DFT results

[B3LYP-D4/C-PCM] the second transition state in the aqueous cleavage of the Ge-Si bond of GeH2(SiH3)-SiH3 (a cluster model of SiGe) by OH⁻, 4 further explicit waters, etchant at 1 mol/L, direct path with no adduct; at this point: H transfer: Ge–Si distance to the leaving group = 4.126 Å, imaginary frequency (absolute value) = 1176 cm^-1
[B3LYP-D4/C-PCM] first intermediate on the reaction path for Ge–Si cleavage by NH2O⁻(aq) in SiGe modeled as the Ge(SiH3)2(OH)-SiH3 cluster, 3 further explicit waters, etchant at 1 mol/L, associative path; at this point: adduct: Ge–Si distance to the leaving group = 2.390 Å
[B3LYP-D4/C-PCM] the fourth intermediate in the aqueous oxidation of the Ge-Si bond of GeH(OH)2-SiH3 (a cluster model of SiGe) by H2O2 with HF, 3 further explicit waters, etchant at 1 mol/L, its parts already together, multistep oxidation; at this point: with the bond broken and nothing in its place: Ge–Si distance to the leaving group = 5.396 Å
[B3LYP-D4/C-PCM] the fourth transition state in the aqueous oxidation of the Ge-Si bond of Ge(OH)3-SiH3 (a cluster model of SiGe) by H2O2 with HCl, 3 further explicit waters, etchant at 1 mol/L, its parts already together, multistep oxidation; at this point: Ge-O forms, O-O breaks and 2 H transfers: Ge–Si distance to the leaving group = 4.719 Å, imaginary frequency (absolute value) = 453 cm^-1, forming Ge–O bond distance = 2.261 Å, angle θ between the incipient bond and the bond to the leaving group (LG) = 17 degrees